Computed values

r2SCAN molecular dynamics predicts that the recoil ejection of Br from the surface of HBr/Ge(100) at a coverage of 4.7 HBr per nm² (starting from the clean p(2×2) buckled-dimer surface) (kick along the outward normal to the Br atom, which has 1 Br-Ge bond to the surface and is outermost, 1.28 nm² cell at 0 K) (remark: not checked against measurements) has an outward kinetic energy of escaped bromine (estimated, 3.991 eV recoil) of 0.12 eV and an outward kinetic energy of escaped bromine (estimated, 4.921 eV recoil) of 1.23 eV.